Sr2Cu3Co2N3 [#131]; r²SCAN; E_f: -0.22 eV atom⁻¹
La3MoAs5 [#54]; r2SCAN+rVV10; E_f: -1.22 eV atom⁻¹
La3V4Fe3 [#164]; r²SCAN; E_f: 0.06 eV atom⁻¹
CrSnF7 [#20]; r2SCAN+U+rVV10; E_f: -2.80 eV atom⁻¹